First-principles data

Task: estimate the DFT-HSE06 result for orthorhombic Ba₂AgIn₃Sn₄ (C222, orthorhombic).
Answer: electronic density of states near the Fermi level (within about 0.4 eV) 0.297 states/eV per atom

Task: estimate the DFT-HSE06 result for trigonal Ba₂MgSn₆ (P3̄m1, trigonal).
Answer: calculated bandgap 0.00 eV

Task: estimate the DFT-PBEsol result for a (101̄0)-oriented trigonal Y₂ZrRh₃ surface (P3̄m1, trigonal) (4.1-Å-thick slab).
Answer: work function Φ 3.08 eV

Task: estimate the DFT-PBEsol result for a neutral nickel vacancy defect in tetragonal PtNiGe (P4/nmm, tetragonal) (cell size N_atoms = 24).
Answer: electronic density of states near the Fermi level (within about 0.4 eV) 0.239 states/eV per atom

Task: estimate the PET-MAD-S 1.6 (machine-learned potential) result for monoclinic Sn₂Ge₃Se₄Te (Cm, monoclinic).
Answer: lowest optical phonon frequency at Γ (imaginary shown as negative) 48.69 cm⁻¹

Q: What does DFT-r2SCAN give for orthorhombic BaGa₂Ge₂ (Cmcm, orthorhombic)?
A: The volume is 24.2 A^3/atom.

Task: estimate the DFT-PBEsol result for hexagonal scandium monoselenide (P6₃/mmc, hexagonal).
Answer: a 3.732 angstrom and unit-cell edge length c 6.613 angstrom

Q: What does HISS+SOC give for a (010)-oriented orthorhombic WRuCu₂Al₆ surface (Amm2, orthorhombic) (4.3-Å-thick slab) (remark: doubtful: it includes the strain energy of another functional's geometry)?
A: The surface formation energy is 1.48 J/m2.

Q: What does DFT-HSE06 give for a (110)-oriented orthorhombic K₂Li₂SnTe₄ surface (Fmm2, orthorhombic) (13.0-Å-thick slab)?
A: The EA is 3.86 eV.

Task: estimate the r2SCAN+D3(BJ) result for scandium substituting for tantalum (next to 3 S and 3 Se) in trigonal Hf₂Ta₂SSe₇ (P3m1, trigonal) (on 1 of 6 sublattice sites).
Answer: energy of substitution -2.74 eV

Task: estimate the DFT-r2SCAN result for cobalt substituting for arsenic (5-fold site) in tetragonal Y₂Ni₄GeAs₃ (P4̄m2, tetragonal) (8.33% Co-doped).
Answer: electronic density of states near the Fermi level (within about 0.4 eV) 0.497 states/eV per atom, spin polarisation near the Fermi level -7.90 %, total magnetic moment per cell 2.824 μB and maximum site-projected spin moment 1.982 μB

Q: What does MACE-MPA-0 (machine-learned potential) give for tetragonal BaIrRhP₂ (I4̄m2, tetragonal) (remark: without LO-TO splitting)?
A: The highest phonon wavenumber at q = 0 (without LO–TO splitting) is 328 cm⁻¹.

Q: What does DFT-r2SCAN give for Pd substituting for Rh (next to 11 Nb and 3 Rh) in Nb13Rh3 (Amm2) (1 in 6)?
A: The a is 6.569 angstrom, the lattice parameter b is 9.197 angstrom, the unit-cell edge length c is 9.113 angstrom, the average distance from the impurity site to the 14 nearest atoms is 3.012 angstrom and the ΔV/V (per-atom volumes) is 0.265 %.

Q: What does SCAN+rVV10 give for arsenic substituting for selenium in tetragonal CdHg₃Se₄ (I4̄2m, tetragonal) (on 1 of 16 sublattice sites) (remark: doubtful: it includes the strain energy of another functional's geometry)?
A: The energy of substitution is 1.20 eV.

Task: estimate the MS1 result for palladium substituting for nickel in tetragonal CoPtNiAl₃ (P4/mmm, tetragonal) (on 1 of 8 sublattice sites).
Answer: electronic density of states near the Fermi level (within about 0.4 eV) 0.409 states/eV per atom

Q: What does DFT-PBEsol give for antimony substituting for sulfur in tetragonal AgCuCdSiS₄ (I4̄, tetragonal) (on 1 of 16 sublattice sites) (remark: doubtful)?
A: The total magnetic moment per cell is 0.333 μB and the maximum site-projected spin moment is 0.057 μB.

Q: What does DFT-PBEsol give for the (110) surface plane of monoclinic potassium tetrafluoropalladate(II) (C2/m, monoclinic) (5.0-Å-thick slab)?
A: The EA is 2.44 eV.

Q: What does DFT-r2SCAN give for osmium substituting for iron in tetragonal CaRuFeSi₂ (I4̄m2, tetragonal) (on 1 of 5 sublattice sites)?
A: The electronic density of states near the Fermi level (within about 0.4 eV) is 0.623 states/eV per atom.

Q: What does DFT-r2SCAN give for a (110)-oriented tetragonal MnFe₄Ni₅ surface (P4/m, tetragonal) (3.9-Å-thick slab)?
A: The net magnetization is 1.99 μB/atom.

Q: What does DFT (LDA) give for a neutral phosphorus vacancy defect (site 2 of 3) in orthorhombic Ga₆NP₅ (C222, orthorhombic) (relative to the pure elements, supercell of 24 atoms)?
A: The defect formation energy is 2.88 eV.

Q: What does r2SCAN+rVV10 give for tetragonal ScNbSi (P4/nmm, tetragonal)?
A: The electronic density of states near the Fermi level (within about 0.2 eV) is 0.924 states/eV per atom.

Q: What does DFT-HSE06 give for monoclinic NiPdPt₆Ge₄ (Pm, monoclinic)?
A: The calculated bandgap is 0.00 eV.

Q: What does SevenNet-0 (machine-learned potential) give for chlorine substituting for fluorine (2-fold site) in tetragonal CaAg₅F₈ (I4̄, tetragonal) (on 1 of 16 sublattice sites)?
A: The energy of substitution is 0.95 eV.

Task: estimate the v2-sregTM result for a neutral Ge-on-Mn antisite in Mn2GeS4 (Fd-3m) (28-atom cell).
Answer: electronic density of states near the Fermi level (within about 0.4 eV) 0.345 states/eV per atom, spin polarisation near the Fermi level 50.34 %, total magnetic moment per cell 33.2 μB and maximum site-projected spin moment 4.218 μB